With MS2, we obtain for a (11-20)-oriented MgCdSSe surface (space group P3m1, no. 156) (8.3 Å film) (remark: doubtful: it includes the strain energy of another functional's geometry) a surface energy of 0.4 J/m².

Calculations on a (100)-oriented InTaO2S2 surface (space group Cmmm, no. 65) (10.1 Å film) with SevenNet-l3i5 (machine-learned potential) yield a surface energy of 0.8 J/m².